First-principles data

At the GGA-PBEsol level, VFeO$_{4}$ in Cmmm shows a mass per unit volume of 5.178 g/cc, an avg. NN distance r$_{NN}$ of 1.870 angstrom, a lattice constant a of 6.276 angstrom, a b-axis lattice constant of 6.313 angstrom, a unit cell dimension c of 2.764 angstrom and a ⟨d$_{NN}$⟩ (Fe site, 6-fold coordination) of 1.869 angstrom. In experiments on VFeO4 (phase not stated), the density is 3.65 g/cm³ (crystalline phase). According to HSEsol, a sheet of W2MoTe6 has a calculated lowest direct band-gap energy E$_{dir}$ of 1.658 eV. According to PET-MAD-S 1.6 (machine-learned potential), Cd2Zn3S3Se2 in R3m has an enthalpy of formation of -0.86 eV per atom. According to r²SCAN, HgCd$_{5}$S$_{6}$ in P3m1 has a lattice constant a of 4.174 angstrom, a unit cell dimension c of 20.35 angstrom, a mass per unit volume of 5.164 g/cc and an avg. NN distance r$_{NN}$ of 2.550 angstrom. According to GGA-PBEsol, CdLi$_{3}$Na$_{3}$Br$_{8}$ in C2/m (+1.5% isotropic strain within the (100) plane) has a calculated energy gap of 3.26 eV. According to GGA-PBE, Pt$_{7}$Ga in Fm$\bar{3}$m has an electronic density of states near the Fermi level (within about 0.2 eV) of 1.123 states/eV per atom. At the r2SCANh level, CoAs$_{2}$ in P2$_{1}$/c (remark: doubtful: the step to a band edge, which was taken from another method's bands, may not hold here) shows a calculated energy gap of 0.62 eV. In experiments on CoAs2 (P21/c), the band gap is 0.35 eV (thermal gap, approximate). According to LDA, ZnCdTe2 in P-4m2 (+2.4% biaxial strain in the (001) plane) has a strain perpendicular to the (001) plane of -3.014 %. At the r²SCAN level, AgAu$_{3}$Pd in P3m1 shows a mass per unit volume of 13.92 g/cc, an avg. NN distance r$_{NN}$ of 2.698 angstrom, a lattice constant a of 4.474 angstrom, a unit cell dimension c of 5.542 angstrom and a ⟨d$_{NN}$⟩ (Ag site, 8-fold coordination) of 2.893 angstrom. At the GGA-PBE level, Mn in Im$\bar{3}$m (remark: not the ground state) shows a bulk modulus of 250 GPa. As measured, Mn (α, I-43m) has a bulk modulus of 120 GPa. At the GGA-PBEsol level, ordered Ge$_{0.9}$Si$_{0.1}$ in I$\bar{4}$m2 shows a lattice constant a of 4.001 angstrom, a unit cell dimension c of 28.12 angstrom, a mass per unit volume of 5.031 g/cc, an avg. NN distance r$_{NN}$ of 2.441 angstrom, a shortest center-to-vertex distance in the Ge coordination polyhedron of 2.416 angstrom and a maximum first-shell Ge–neighbour separation r$_{max}$ of 2.455 angstrom. At the rev-vdW-DF2 level, CdSnTe$_{2}$ in P$\bar{6}$m2 shows an electronic density of states near the Fermi level (within about 0.2 eV) of 0.218 states/eV per atom.